{"formula": "monoclinic HfO₂", "case": "niobium–silicon defect pair (Nb_{Hf}–Si_{Hf}), spin magnetic moments of 1 and 2 μB in charge states 0 and -1, respectively, metastable in charge state -1", "xc": "DD-r2SCAN", "remark": "such values missed their lab check", "vertical emission energy if radiative (electron capture at charge 0) [eV]": 0.29, "vertical photoionization energy (electron release from charge -1) [eV]": 2.17}